{"formula": "C13H15ClO7", "sg": "P1", "xc": "r²SCAN+rVV10", "electron effective mass me* at 10° to [1−10] [m_e]": 1.4, "electron effective mass me* at 4° to [110] [m_e]": 3.6}